DFT results

MoCrC2 (P63/mmc, no. 194) (+1% equibiaxial strain in (0001)) was studied in DFT (PBEsol) (remark: doubtful: the average over energy may be far from the value at the Fermi level itself, and can even change the other way), where its mean density of states in a window of roughly ±0.2 eV centred on E_F equals 0.319 states/eV per atom.
Experimentally, AlMn (τ, P4/mmm) has an ordered moment of 1.94 μB (for Mn). Within DFT (PBE), tau-AlMn (P4/mmm) is found to have an elastic stiffness coefficient c12 of 45.89 GPa, an elastic stiffness coefficient c13 of 101.6 GPa, an elastic stiffness coefficient c33 of 144.6 GPa, an elastic stiffness coefficient c44 of 122.0 GPa, a maximum site-projected spin moment of 2.361 μ_B and a polycrystalline Poisson's ratio ν (Hill average) of 0.239.
Within DFT (PBEsol), PtNi3GeSi3 (Pm) (-1% biaxial strain in the (010) plane) is found to have a computed band gap of 0.00 eV.
Within MS2, a 2D form of NbWS4 (+2.4% in-plane biaxial strain) is found to have a mean density of states in a window of roughly ±0.2 eV centred on E_F of 0.388 states/eV per atom.
HfTe2 (Fd-3m, no. 227) was studied in SevenNet-l3i5 (machine-learned potential), where its atomic volume equals 31.8 Å³ per atom.
Within GW (G0W0 from PBE), SiTe2 (I-42d, no. 122) is found to have a computed E_g^dir of 1.912 eV.
AlB2N3 (Imm2, no. 44) (shear strain of +2.25% between the [010] and [001] directions) was studied in HSE06@PBE, where its computed band gap equals 4.43 eV.
Within MACE-MPA-0 (machine-learned potential), In4Al4As7Sb (Pm, no. 6) (-1% equibiaxial strain in (001)) is found to have an atomic volume of 26.8 Å³ per atom.
Within rigid-ion Morse (force field), Ba2TiZrO6 (P4/mmm) (-1% uniaxial strain along [100]) is found to have an atomic volume of 13.7 Å³ per atom.
L12 Pt3Ga (Pm-3m) (+4.5% uniaxial strain along [001], other dimensions held) was studied in DFT (PBE), where its average nearest-neighbor distance equals 2.785 Å, its shortest Ga nearest-neighbour distance equals 2.785 Å and its longest center-to-vertex distance in the Ga coordination polyhedron equals 2.849 Å.
MoP2 (Cmc21, no. 36) was studied in DFT (r2SCAN), where its longest center-to-vertex distance in the Mo coordination polyhedron equals 2.510 Å.
Within MS2, MgHgSeTe (Pmm2, no. 25) is found to have an atomic volume of 30.7 Å³ per atom.